DFT results

| Compound | Symmetry | Case | Functional | Defect formation energy [eV] |
|---|---|---|---|---|
| Ir₃Ni₅Si₈ | Cm, no. 8 | neutral Ni vacancy (next to 2 Ir, 2 Ni and 6 Si), 32-atom cell, from the pure elements | PET-OMat-S (machine-learned potential) | 2.19 |